Relaxed structures from a DFT study of these cases:
- the reaction Ga* + F* + HCOOH(g) → Ga(HCOO)* + HF(g) at a top Ga atom (originally bonded to 6 F) on GaF3(01-12) at its sixfold site
- the reaction Ga(HCOO)* + 2 F* → Ga vacancy + GaF2(HCOO)(g) at a top Ga atom (originally bonded to 6 F) on GaF3(01-12) at its sixfold site
- the reaction Ga* + 3 F* → Ga vacancy + GaF3(g) at a top Ga atom (originally bonded to 6 F) on GaF3(01-12) at its sixfold site
- the reaction Ga* + 3 F* + HCOOH(g) → Ga vacancy + GaF2(HCOO)(g) + HF(g) at a top Ga atom (originally bonded to 6 F) on GaF3(01-12) at its sixfold site
- the vacancy left by removing a top Ga atom (originally bonded to 6 F) and 3 F on GaF3(01-12) at its sixfold site
- the etch reaction GaF3(s) + HCOOH(g) → GaF2(HCOO)(g) + HF(g) of bulk GaF3 (R-3c)
- a top Ga atom (originally bonded to 6 F) carrying 1 HCOO (the surface has 1 F fewer) on GaF3(01-12) at its sixfold site

They can include metastable forms and reference structures, such as a clean host or a free molecule. Learned potentials proposed many of the starting structures, and made any amorphous part.

A slab (CF143Ga48HO2), relaxed in r2SCAN+rVV10 with the first 56 atoms held:
195
Lattice="14.2072 0 0 0.9766 14.1736 0 0 0 30" pbc="T T F"
F 6.819 0.623 6
F 13.922 0.623 6
F 3.511 4.167 6.001
F 10.614 4.166 6
F 7.306 7.71 6
F 14.411 7.71 6
F 3.999 11.253 6
F 11.103 11.253 6
F 2.131 0.551 7.268
F 9.235 0.551 7.268
F 4.355 1.89 7.332
F 11.459 1.89 7.331
F 5.927 4.095 7.269
F 13.031 4.095 7.268
F 1.047 5.433 7.332
F 8.151 5.433 7.331
F 2.62 7.638 7.269
F 9.723 7.638 7.268
F 4.843 8.977 7.332
F 11.947 8.977 7.331
F 6.415 11.182 7.269
F 13.519 11.181 7.269
F 1.536 12.52 7.332
F 8.639 12.52 7.331
Ga 0.254 0.226 7.605
Ga 7.357 0.226 7.605
Ga 4.05 3.77 7.606
Ga 11.153 3.77 7.605
Ga 0.742 7.313 7.606
Ga 7.846 7.313 7.605
Ga 4.538 10.857 7.606
Ga 11.642 10.857 7.605
Ga 3.792 0.278 8.02
Ga 10.896 0.278 8.02
Ga 0.484 3.821 8.02
Ga 7.588 3.821 8.02
Ga 4.28 7.365 8.02
Ga 11.384 7.365 8.02
Ga 0.973 10.908 8.02
Ga 8.076 10.908 8.02
F 7.137 2.047 8.249
F 14.241 2.047 8.249
F 2.252 3.317 8.225
F 9.355 3.317 8.225
F 3.829 5.591 8.25
F 10.933 5.591 8.249
F 6.048 6.86 8.226
F 13.151 6.86 8.225
F 7.626 9.134 8.249
F 14.729 9.134 8.25
F 2.74 10.403 8.226
F 9.844 10.403 8.225
F 4.318 12.678 8.249
F 11.421 12.678 8.249
F 6.536 13.947 8.225
F 13.639 13.947 8.225
F 4.568 3.442 9.466
F 11.676 3.448 9.466
F 1.264 6.986 9.464
F 8.374 6.981 9.458
F 12.167 10.533 9.462
F 5.032 10.563 9.501
F 1.751 14.083 9.468
F 8.856 14.08 9.467
F 3.423 0.866 9.717
F 10.523 0.882 9.71
F 7.214 4.42 9.711
F 14.319 4.422 9.711
F 3.889 7.962 9.701
F 11.014 7.965 9.711
F 7.715 11.51 9.71
F 14.819 11.52 9.708
F 6.259 7.958 10.845
F 5.77 0.884 10.862
F 12.871 0.895 10.861
F 1.013 2.248 10.878
F 8.116 2.241 10.879
F 2.461 4.433 10.868
F 9.565 4.428 10.86
F 4.803 5.774 10.851
F 11.916 5.786 10.874
F 13.365 7.974 10.863
F 1.499 9.331 10.862
F 8.627 9.318 10.862
F 2.962 11.53 10.926
F 10.06 11.517 10.851
F 5.301 12.865 10.928
F 12.403 12.877 10.871
Ga 0.468 0.47 11.221
Ga 7.57 0.461 11.222
Ga 4.264 4.004 11.221
Ga 11.37 4.011 11.218
Ga 0.963 7.557 11.213
Ga 8.067 7.552 11.204
Ga 11.859 11.099 11.213
Ga 4.764 11.09 11.306
Ga 4.513 7.547 11.45
Ga 4.026 0.468 11.491
Ga 11.13 0.474 11.479
Ga 0.718 4.019 11.482
Ga 7.822 4.013 11.479
Ga 11.622 7.561 11.479
Ga 1.207 11.109 11.473
Ga 8.321 11.094 11.479
F 2.212 0.06 11.837
F 9.323 0.055 11.828
F 3.729 2.303 11.838
F 10.837 2.304 11.841
F 6.013 3.599 11.833
F 13.117 3.601 11.833
F 0.423 5.848 11.838
F 7.534 5.843 11.836
F 2.704 7.136 11.833
F 9.814 7.132 11.825
F 4.202 9.355 11.826
F 11.328 9.387 11.84
F 6.533 10.634 11.809
F 13.602 10.681 11.813
F 0.9 12.939 11.837
F 8.026 12.924 11.843
F 0.092 1.117 12.988
F 7.21 1.104 12.991
F 3.899 4.647 12.998
F 11 4.649 12.988
F 0.613 8.194 12.99
F 7.691 8.181 12.973
F 11.495 11.738 12.981
F 4.492 11.646 13.1
F 11.664 0.137 13.239
F 4.581 0.172 13.241
F 1.259 3.682 13.242
F 8.361 3.679 13.239
F 5.032 7.124 13.195
F 12.177 7.217 13.231
F 1.704 10.748 13.221
F 8.887 10.744 13.224
F 5.343 9.425 14.255
F 2.47 1.048 14.443
F 10.092 8.124 14.403
F 6.818 11.638 14.426
F 13.858 11.673 14.441
F 9.576 1.032 14.463
F 11.956 2.445 14.478
F 4.851 2.462 14.514
F 6.278 4.592 14.451
F 13.375 4.571 14.462
F 1.539 5.991 14.456
F 8.682 5.981 14.477
F 12.468 9.527 14.478
F 2.018 13.083 14.47
F 9.153 13.074 14.474
Ga 8.303 7.78 14.646
F 2.978 8.08 14.62
Ga 0.675 0.706 14.674
Ga 7.773 0.692 14.683
Ga 11.572 4.24 14.677
Ga 4.483 4.262 14.688
Ga 1.143 7.779 14.685
Ga 12.064 11.327 14.67
Ga 5.044 11.222 14.883
Ga 4.829 7.778 15.002
Ga 4.266 0.659 15.101
Ga 11.378 0.677 15.097
Ga 0.971 4.227 15.094
Ga 8.079 4.217 15.094
Ga 11.873 7.768 15.084
Ga 1.449 11.315 15.07
Ga 8.571 11.307 15.084
F 6.654 7.309 15.343
F 3.243 10.806 15.277
F 6.136 0.247 15.389
F 13.238 0.262 15.377
F 0.523 2.384 15.441
F 7.618 2.374 15.436
F 9.93 3.788 15.383
F 2.839 3.853 15.397
F 11.409 5.918 15.427
F 13.714 7.311 15.386
F 0.965 9.447 15.429
F 8.121 9.433 15.434
F 10.429 10.855 15.355
F 4.781 13.011 15.391
F 11.902 13 15.436
F 4.362 5.972 15.467
F 3.897 1.25 16.698
F 11.027 1.244 16.705
F 0.632 4.811 16.7
F 7.71 4.796 16.695
F 11.477 8.322 16.686
O 5.441 10.614 16.664
F 1.097 11.842 16.695
F 8.299 11.846 16.716
O 4.694 8.469 16.754
C 5.111 9.56 17.252
H 5.186 9.57 18.344
